Simulation summary

Formula & Symmetry & System & Theory & Remark & Result \\
\hline
a-Ga-Zn-O (cation ratio Ga:Zn = 1:1) & - & Ga atom (bonded to 4 O at 1.82 to 1.88 Å) (the 3rd highest in coupling of 3 such), undefected host, quenched structure no. 4 & r2SCAN with semicore states & such values missed their lab check; a learned potential made the glass; the sign means little, as η is near 1 & C_Q (e²qQ/h) of ⁷¹Ga 10.8 MHz \\
ZrHfO4 & P-1 & K at an interstitial site, ordered compound, μ_i set to the pure elements & HSE06 & a lower state may be missing; not checked against measurements & formation energy (E_F = E_g/2) 4.32 eV; stable charge state q at midgap E_F 1 e; energy of formation for net charge +1 with the electron chemical potential at the VBM 1.59 eV; energy of formation for net charge 0 with the electron chemical potential at the VBM 6.43 eV \\
Pd5 on θ-TaN(0001) terminated by a full NH layer in place of the next N & - & lowest-energy isomer identified, without surface reaction & r2SCAN+rVV10 & this method missed its lab check; rests on an intact structure that is metastable against reacting with the surface; the program warned about an electronic state; the slab's magnetism may be an artefact; an idealized termination & E_3 + E_2 − E_N (adsorbed clusters, N the total number of atoms) 2.84 eV \\
a-In-Zn-O (cation ratio In:Zn = 1:1) & - & O atom (bonded to 3 In and 1 Zn; 3.71 Å from the defect) at interstitial H (charge +1; as a hydroxyl; nearest metals Zn at 2.2 Å, In at 2.6 Å, In at 2.7 Å, In at 2.7 Å and In at 2.9 Å) & HSE06 on r2SCAN geometries & such values missed their lab check; a learned potential made the glass & ¹⁷O quadrupole coupling constant (C_Q) -2.17 MHz \\
HfN & Fm-3m & in shear on (111) along [11-2], other stresses relaxed & r2SCAN & not checked against measurements; in r2SCAN an instability sets in before the peak & shear strain (engineering) at peak stress 45.5 % \\
amorphous SiO2 slab with an areal density of 4.1 OH per nm² & - & etch step (*O)SiF3 + HF(g) + NH3(g) → *OH + NH3(g) + SiF4(g) (HF breaking the last Si-O back bond, with NH3 as the proton's relay; once the site has reacted with 1 HF), 1.45 nm² cell, Si site starting with 1.56, 1.57 and 1.57 Å bonds to F and one 1.59 Å bond to O & r2SCAN+rVV10 & not checked against measurements; one patch of a glass that a learned potential made; one site of one small amorphous model; the surface is metastable, as it has a lower form & ΔE (separated reactants → separated products) 0.02 eV; overall reaction energy at the most favorable site found, separated reactants to separated products -0.16 eV \\
SiC & P63mc & recoiling Si atom, 4H polytype, on one of the polytype's inequivalent sites, bonded to 4 C, 192-atom cell at 0 K, kicked about 3° off [11-20], 37° from pointing at a bonded neighbour, on a line that passes 0.2 Å from the Si atom 3.1 Å ahead & r2SCAN molecular dynamics & not checked against measurements & E_d (any lasting lattice damage) 53.8 eV; threshold displacement energy for Frenkel pair formation (not necessarily involving the struck atom) 53.8 eV \\
O vacancy with added H and F near the interface of amorphous HfO2 on amorphous SiO2 & - & 1.2 Å deep in a-HfO2, measured from interface 1 & HSE06 & one site in one model; a nearby site is lower; a lower state of another sort isn't counted; a lower structure may be missing; not checked against measurements & ΔE_b (positive if bound) vs. free H and F atoms, charge +2 in both initial and final states 7.91 eV; energy to remove the bound H and F as free atoms, with E_F at the VBM of amorphous HfO2 7.91 eV; binding energy vs. free H + free F atoms (bound if > 0), Fermi energy at the centre of the a-HfO2 gap 7.91 eV \\
(In, H) co-doped anatase TiO2 (1 In_Ti + 1 H_i in 16 f.u.) & - & most stable configuration found, fully relaxed, Pm symmetry, ideal anatase axes, a ≤ b & r2SCAN+rVV10 & not checked against measurements & unit-cell edge length a 3.780 Å; lattice parameter b 3.814 Å; unit-cell dimension c 9.623 Å; V/Z 34.68 Å^3; maximum deviation of the cell angles from 90° 0.1 degrees \\
N_O near the a-HfO2/a-InGaZn4O7 interface & - & 6.5 Å from interface 2 in a-InGaZn4O7, coordinated by 1 Ga, 1 In and 2 Zn & HSE06 & one site in one model; this method missed its lab check & isotropic HFCC (14N) of the atom with the largest spin population, charge state +2 34.2 MHz \\
3-atom Mn cluster on the bare GaAs(110) surface & - & lowest-energy isomer identified, without surface reaction & r2SCAN+rVV10 & this method missed its lab check; may include a change of the surface itself; rests on an intact structure that is metastable against reacting with the surface & island binding energy per atom with respect to well-separated adatoms (> 0 if bound) 0.18 eV; binding energy per atom relative to free atoms (positive = bound) 2.51 eV \\
C & Fd-3m & Be on C's site next to a vacancy of C, charge -1, spin 1/2, about Cs symmetry, nucleus: C with 3 C at 1.51 to 1.53 Å and 1 Be at 1.74 Å, 4.02 Å from the atom with the most spin & r2SCAN on HSE06 geometries & in a test radical the isotropic part was over 25% off the all-electron value & ¹³C Fermi contact term a 42.0 MHz; dipolar ¹³C hyperfine coupling constant T (A∥ = a_iso + 2T) 8.34 MHz \\
Pd & Fm-3m & F trapped at a vacancy & r2SCAN & not checked against measurements; run without spin, though r2SCAN would give the crystal moments & base-10 logarithm of the number of vacancies per host atom needed to bind half of the fluorine atoms at 100 °C -33.1; base-10 logarithm of the number of vacancies per host atom needed to bind half of the fluorine atoms at 400 °C -19.3; base-10 logarithm of the number of vacancies per host atom needed to bind half of the fluorine atoms at 800 °C -12.9 \\
ZnTe & F-43m & substitutional As impurity at the Te site, [defect] = 1×10²⁰ cm⁻³, q = -1, ignoring scattering from mobile carriers & HSE06 (partly with r2SCAN force constants) + T-matrix and Boltzmann transport & the same calculation in r2SCAN missed its lab check on dopants that give free carriers & average phonon-defect scattering rate at 0.5 THz due to the mass difference only 0.015 ns⁻¹; average phonon-defect scattering rate at 1 THz due to the mass difference only 0.32 ns⁻¹; average phonon-defect scattering rate at 1.5 THz due to the mass difference only 3.0 ns⁻¹; average phonon-defect scattering rate at 2 THz due to the mass difference only 7.9 ns⁻¹ \\
product complex for the gas-phase silylation reaction Zn(C2H5)2 + Si2Cl6 → Zn(SiCl3)(C2H5) + SiCl3CH2CH3 & - & S = 0 & ωB97X-D3(BJ) & - & scissile Zn–C bond distance 4.85 Å; bond order (Mayer) of the Zn–C bond broken on going from reactants to products 0.00; scissile Si–Si bond distance 4.49 Å; Mayer bond index of the scissile Si–Si bond 0.00; zinc–silicon distance for the bond that the reaction forms 2.35 Å; Mayer bond order (MBO) of the Zn–Si bond created during the reaction 0.84 \\
initial complex formed between SiH(CH3)3 and GeH2 in the gas phase en route to the insertion product CH3GeH2SiH(CH3)CH3 & - & S = 0 & r2SCAN-D4//ωB97X-D3(BJ) & not checked against measurements & ΔH_298 with respect to the isolated reactants -70.1 kJ/mol \\
Mo3Si & Pm-3n & In at an interstitial site & PBEsol on r2SCAN geometries & not checked against measurements; it pushes an atom of Si off its site & In defect formation energy (reference: elemental bulk In) 7.86 eV \\
pristine Cu2O (111) facet & - & C atom (in C4H10Al; bonded to 2 H, C and Al; one of 2 alike) of reacted AlEt3 (split into C4H10Al (on Cu and O) and C2H5O (with O from the slab, with no bond to the surface)), adsorbate coverage of 0.81 per nm² & PBEsol ΔSCF on r2SCAN+rVV10 geometries & not checked against measurements; another termination may be more stable; the surface is metastable, as it has a lower form; other products may be lower & C 1s BE shift from C bound to 2 H, C and Al in gas-phase TEAl -0.36 eV \\
amorphous In-Ga-Zn-O (In:Ga:Zn = 4:1:1) & - & Ga atom (neighbours O at 1.82, 1.84, 1.85 and 1.88 Å; nearest metal In at 3.09 Å), undefected host, quenched structure no. 5 & HSE06 ΔSCF on r2SCAN geometries & not checked against measurements; a learned potential made the glass & Ga 2p BE shift vs. mean Ga BE of the defect-free film 0.08 eV \\
elementary step SiH3N(CH3)2* → SiH2N(CH3)2* + H* on the Si termination of TaSi2(10-12) at 6.5 nm⁻² I precoverage & - & supercell area of 1.53 nm² & harmonic transition-state theory on r2SCAN+rVV10//rev-vdW-DF2 & the same calculation in rev-vdW-DF2 missed its lab check on clean surfaces' barriers; the surface itself rearranges; the search may have missed a lower arrangement of the layer; may be too fast, as any rise to the separated fragments isn't counted & log10 of the reactive sticking probability at 300 °C, assuming no blocking by the layer -20.0 \\
gas-phase abstraction reaction of Sn(CH3)4 with CH3 to give Sn(CH2)(CH3)3 and CH4 & - & - & PW6B95-D3(BJ)//ωB97X-D3(BJ) & the same calculation in ωB97M-V missed its lab check on activation energies & enthalpy barrier at 298 K with respect to the free reactants on the doublet potential energy surface 43.7 kJ/mol \\
amorphous In-Ga-Zn-O (In:Ga:Zn = 5:1:6) & - & nearest metal to an H on metal at an O vacancy holding one H (charge +1) & HSE06 ΔSCF on r2SCAN geometries & not checked against measurements; a learned potential made the glass; some sites include a lasting rearrangement of the glass & 1σ scatter in ΔE_B(In 3d) over 7 sites where the atom is In 0.11 eV; 1σ scatter in ΔE_B(Zn 2p) over 8 sites where the atom is Zn 0.12 eV \\
Si0.5Ge0.5(100)(2×1) with one H at each end of every dimer, after taking up 3.3 × 10¹⁴ HF/cm² & - & recoil ejection of SiHF from the surface, 1.22 nm² cell, 0 K, one simulation of a 5.479 eV kick along the outward normal to the whole SiHF unit, which is anchored by 2 Si-Ge bonds and whose Si sits 3.13 Å below the top atom & r2SCAN molecular dynamics & - & outward z-displacement of SiHF at time 11.8 fs 0.540 Å; outward z-displacement of SiHF at time 23.8 fs 1.01 Å; outward z-displacement of SiHF at time 40.3 fs 1.51 Å; outward z-displacement of SiHF at time 65.8 fs 2 Å; outward z-displacement of SiHF at time 106.3 fs 2.5 Å; outward z-displacement of SiHF at time 154.28 fs 3 Å \\
acetic acid adsorbed on bare rutile GeO2(110) & - & not dissociated, surface concentration 0.93E14 cm-2 & ωB97M-V//r2SCAN+rVV10 & depends on the slab's thickness; at best metastable, as a reacted form is lower in r2SCAN+rVV10 & adsorption energy, negative when adsorption is favourable -1.64 eV \\
hydrogen interstitial defect in amorphous In-W-Zn oxide of metal composition In:W:Zn = 3:1:2 & - & E_F − E_CBM = 0, Δμ = 0 with respect to ½H2 & HSE06 & a learned potential made the glass; not checked against measurements; single trapped electrons weren't searched, and may be lower in hybrids & σ of the defect formation energy E^f over all sampled sites for q = +1 0.20 eV; σ of the defect formation energy E^f over all sampled sites for q = -1 0.48 eV; standard deviation of the formation energy over sites in charge state -1 (only hydride configurations counted for charge -1) 0.39 eV \\
bilayer of WSiGeN4 (N-Ge-N-W-N-Si-N from the bottom) on MoSi2N4 in AbBcBbA CbBaBbC stacking & - & stacking written from the bottom layer up, anion sites capitalized, lattice mismatch fully accommodated by strain & rev-vdW-DF2 & not checked against measurements & valence band edge E_v relative to the vacuum above the top surface -4.952 eV; vacuum-aligned CBM (top-side vacuum reference) -3.414 eV \\
Al3Ru2 & I4/mmm & C interstitial migration, ∥ [001] (fastest axis), P_CH4 = P_H2 = 1 bar, dilute behavior assumed, formation of compound phases excluded & PBEsol + harmonic transition-state theory on rescaled r2SCAN geometries and vibrations & not checked against measurements & base-10 logarithm of the permeability in atoms per meter per second at 100 °C -31.6; base-10 logarithm of the permeability in atoms per meter per second at 400 °C -5.0; base-10 logarithm of the permeability in atoms per meter per second at 800 °C 7.6 \\
Si dangling bond (backed by three O) with As in place of the Si near the interface of SiO2 on Si(110) & - & 4.3 Å deep in a-SiO2, measured from interface 2 & r2SCAN & one site in one model; shallow levels aren't counted & Fermi-level-independent charge state within the band gap of Si 0.00 e \\
α-Al2O3 & R-3c & substitutional C impurity at the Al site neighboring a substitutional Zr impurity at the Al site, charge +1, spin 1/2, about C3 symmetry, nucleus: O with 2 Al at 1.77 to 1.80 Å and 1 Zr at 2.00 Å, 2.66 Å from the atom with the most spin, mean of 3 alike & r2SCAN on HSE06 geometries & this charge is never the stable one & ¹⁷O quadrupolar coupling constant C_Q -2.93 MHz; net spin within the atom's Voronoi cell 0.021 electrons \\
wurtzite AlN & - & substitutional Ca impurity at the Al site neighboring a substitutional Zn impurity at the Al site, charge 0, spin 1, about C1 symmetry, nucleus: Al with 4 N at 1.86 to 1.90 Å, 1.9 Å from the atom with the most spin, the higher in isotropic coupling's size of 2 such & r2SCAN on HSE06 geometries & - & aluminum-27 nuclear quadrupole coupling eQV_zz/h 5.33 MHz; net spin within the atom's Voronoi cell -0.006 electrons \\
a-SiO2-coated MoS2 monolayer & - & Mo atom (bonded to 5 S at 2.36 to 2.37 Å; 2.4 Å from the defect's centre; 2.9 Å into the monolayer MoS2 from the other interface) at an S vacancy (charge +1; spin moment 1 μB; 1.5 Å into the monolayer MoS2 from the interface) in a stack & PBEsol ΔSCF on HSE06+D3(BJ) geometries & atoms' shifts narrowly missed their lab check; one small model of the interface; includes a wider rearrangement of the stack; atoms move off their sites; includes a move of the unpaired electrons, which photoemission may not show & final-state (screening) part of the Mo 3d shift (relative to the mean line inside the monolayer MoS2 without the defect) -0.19 eV \\
surface obtained by adsorbing 5.5 HCl per nm² on the bare (001) face of anatase TiO2 & - & 1.28 nm² supercell & r2SCAN+rVV10 & a rebuilt layer, which a real surface needn't reach; from a provisional projection; the starting surface has a lower form & average H–O ICOHP of added H bonded to 1 O -8.87 eV; ⟨ICOBI⟩(H–O), added H, CN_O = 1 0.72 \\